DFT results

Na3Sr2CaSb2Bi (Amm2), neutral Na vacancy (site 2 of 2), 36-atom cell, from the pure elements by PET-OMat-S+D3(BJ) (machine-learned potential) => formation enthalpy 1.24 eV
C15 Fe$_2$Yb (Fd-3m), neutral H interstitial defect ($\mathrm{H_{i}}$), 24-atom cell, Yb-rich by MACE-MPA-0 (machine-learned potential) => formation enthalpy -0.27 eV
Fe$_3$Ni$_7$PdPt (Pmm2), neutral Pd-on-Fe antisite defect (PdFe) (next to 10 Ni and 2 Pt), 48-atom cell, from the pure elements by r2SCAN+rVV10 (remark: doubtful: it includes the strain energy of another functional's geometry) => formation enthalpy 0.70 eV
Y4GaTeSe2 (P2/m), neutral Te vacancy, 32-atom cell, from the pure elements by DFT (LDA) (remark: doubtful: it includes the strain energy of another functional's geometry) => formation enthalpy 4.07 eV
Ag2PbGeS4 (Ama2), neutral Ag-on-Ge antisite, 32-atom cell, from the pure elements by DFT (r2SCAN) => formation enthalpy 3.41 eV
AgInTe$_2$ (P-4m2), neutral vacant Ag site (VAg), 32-atom cell, from the pure elements by r2SCAN+D4 => formation enthalpy 0.53 eV
Hg$_3$S$_8$Zn$_5$ (Pm), neutral vacant Hg site (VHg) (site 1 of 3), 32-atom cell, from the pure elements by MACE-MPA-0+D3(BJ) (machine-learned potential) => formation enthalpy 1.99 eV
AuCo$_2$S$_4$ (I4$_1$/amd), neutral vacant Co site (VCo), 28-atom cell, from the pure elements by GAM (remark: doubtful: it includes the strain energy of another functional's geometry) => formation enthalpy 2.10 eV